Computed values

r2SCAN predicts that Ge, doped with 10^19 cm⁻³ Ga, grown at 700 °C (remark: an upper limit) has a log10 of the compensating charge per cm³ of 12.

r2SCAN gives SnS containing 10^16 Na atoms/cm³, grown at 400 °C and anion richness 1 (0 = anion-poor, 1 = anion-rich) (remark: an upper limit) a log10 of the compensating charge per cm³ of 12.